Simulation summary

## SrMgZn2F8 (Cmmm), (010) surface, 3.5 Å film
PBEsol results
calculated minimum vertical band gap: 3.691 eV

## V4Au2CN (P-3m1), (10-10) surface, 5.0 Å film
PBEsol results
surface energy: 2.69 J m-2

## Y2MnS4 (I41/amd), La substituting for Y, 1 in 8
PBEsol results
M_tot per cell: 20 Bohr magnetons
max. atomic spin moment ms: 4.199 Bohr magnetons

## omega-phase titanium, substitutional La (14-fold site), dopant: La, 11.1%
WC results
near-Fermi-level density of states (DOS, window half-width ≈ 0.4 eV): 1.423 states/eV per atom